DFT results

GaN (space group P63mc), wurtzite structure, under a constant hydrostatic pressure of 8 GPa, in tension along [2-1-10], other stresses relaxed, stress and strain counted from the hydrostatic state by DFT (r2SCAN) → lateral strain in the [0001] direction at 1% elongation -0.2 %, lateral strain in the [0001] direction at 2.5% elongation -0.5 %, lateral strain in the [0001] direction at 5% elongation -1.0 %, lateral strain in the [0001] direction at 7.5% elongation -1.4 %, lateral strain in the [0001] direction at 10% elongation -1.9 %, lateral strain in the [0001] direction at 12.5% elongation -2.5 %
LiNbO3 (space group R3c), LiNbO3-type structure, in compression along [10-10], other stresses relaxed by DFT (r2SCAN) (remark: past the peak, where the crystal may have given way; past the first instability in r2SCAN) → [-12-10] lateral strain at a longitudinal compressive strain of 22.5% 3.9 %
GaAs (space group F-43m, cubic), ordered substitutional alloy with Sb occupying 1/4 of the As sites, cell formula Ga4As3Sb, SG P-43m, charge 0, tensile axis [111], other σij = 0 by DFT (r2SCAN) → strain perpendicular to both the pulling direction and [1-10] at 15% axial extension -1.4 %, strain perpendicular to both the pulling direction and [1-10] at 16.2% axial extension -1.4 %, strain perpendicular to both the pulling direction and [1-10] at 17.5% axial extension -1.3 %
CoSi2 (space group Fm-3m), fluorite-type structure, in compression along [110], other stresses relaxed by DFT (r2SCAN) → [001] lateral strain at a longitudinal compressive strain of 0.8% 0.5 %, [001] lateral strain at a longitudinal compressive strain of 2% 1.2 %, [001] lateral strain at a longitudinal compressive strain of 4% 2.6 %
RuAl (space group Pm-3m, cubic), under uniaxial compression along [110], all other stress components relaxed by DFT (r2SCAN) (remark: run without spin, though a magnetic state lies lower at the highest stress) → [001] lateral strain at a longitudinal compressive strain of 0.8% 0.3 %, [001] lateral strain at a longitudinal compressive strain of 2% 0.8 %, [001] lateral strain at a longitudinal compressive strain of 4% 1.8 %, [001] lateral strain at a longitudinal compressive strain of 6% 2.8 %, [001] lateral strain at a longitudinal compressive strain of 8% 4.0 %, [001] lateral strain at a longitudinal compressive strain of 10% 5.4 %
Ir (space group Fm-3m, cubic), relaxed [100] tensile loading at a fixed hydrostatic pressure of 4 GPa, with the pressurized crystal as the stress and strain reference by DFT (r2SCAN) (remark: past the first instability in r2SCAN) → lateral strain in the [010] direction at 12.5% elongation -2.8 %, lateral strain in the [010] direction at 15% elongation -3.4 %, lateral strain in the [010] direction at 17.5% elongation -3.9 %, lateral strain in the [010] direction at 20% elongation -4.3 %, lateral strain in the [010] direction at 22.5% elongation -4.8 %, lateral strain in the [010] direction at 25% elongation -5.2 %
SiC (space group P63mc, hexagonal), 4H, uniaxial compressive stress along [10-10] by DFT (r2SCAN) → [-12-10] lateral strain at a longitudinal compressive strain of 19% 10.7 %, [-12-10] lateral strain at a longitudinal compressive strain of 20% 12.2 %
Ta (space group Im-3m, cubic), under uniaxial compression along [100], all other stress components relaxed by DFT (r2SCAN) → [010] lateral strain at a longitudinal compressive strain of 6.2% 2.9 %, [010] lateral strain at a longitudinal compressive strain of 6.5% 3.0 %, [010] lateral strain at a longitudinal compressive strain of 7% 3.4 %, [010] lateral strain at a longitudinal compressive strain of 8% 3.9 %, [010] lateral strain at a longitudinal compressive strain of 10% 5.1 %
NiAl (space group Pm-3m, cubic), under uniaxial compression along [100], all other stress components relaxed by DFT (r2SCAN) (remark: past the first instability in r2SCAN) → strain perpendicular to both the compression axis and [010] at 24% axial shortening 9.0 %, strain perpendicular to both the compression axis and [010] at 26% axial shortening 9.8 %, strain perpendicular to both the compression axis and [010] at 28% axial shortening 11.0 %, strain perpendicular to both the compression axis and [010] at 30% axial shortening 12.7 %
NbN (space group Fm-3m, cubic), [111] tensile deformation with full transverse and shear relaxation by DFT (r2SCAN) (remark: in r2SCAN the structure is unstable, or nearly so, even before it's strained) → strain perpendicular to both the pulling direction and [1-10] at 15% axial extension -5.4 %, strain perpendicular to both the pulling direction and [1-10] at 17.5% axial extension -6.0 %, strain perpendicular to both the pulling direction and [1-10] at 20% axial extension -6.5 %, strain perpendicular to both the pulling direction and [1-10] at 22.5% axial extension -6.9 %, strain perpendicular to both the pulling direction and [1-10] at 25% axial extension -7.3 %, strain perpendicular to both the pulling direction and [1-10] at 27.5% axial extension -7.5 %
TiSi2 (space group Fddd, orthorhombic), C54 phase, b < a < c, uniaxial tension along [011], all other stress components relaxed by DFT (r2SCAN) (remark: past the first instability in r2SCAN) → lateral strain in the [100] direction at 12.5% elongation -1.0 %, lateral strain in the [100] direction at 15% elongation -1.3 %, lateral strain in the [100] direction at 17.5% elongation -1.7 %, lateral strain in the [100] direction at 20% elongation -2.2 %
C (space group P63/mmc, hexagonal), graphite-type, tensile axis ∥ [2-1-10], all other σij = 0 by r²SCAN+rVV10 → lateral strain in the [0001] direction at 25% elongation -1.6 %, lateral strain in the [0001] direction at 27.5% elongation -2.4 %, lateral strain in the [0001] direction at 30% elongation -3.2 %, lateral strain in the [0001] direction at 32.5% elongation -3.9 %, lateral strain in the [0001] direction at 35% elongation -4.2 %, lateral strain in the [0001] direction at 37.5% elongation -4.8 %